According to PBEsol on r²SCAN geometries, the point defect Cd_Zr in ZrC in Fm3̄m (chemical potentials bounded by the elemental phases or spontaneous vacancy formation, competing compounds not considered) (remark: not checked against measurements) has a solution energy of Cd under Zr-rich conditions, relative to bulk Cd of 6.11 eV and a solution energy of Cd under C-rich conditions, relative to bulk Cd of 5.14 eV.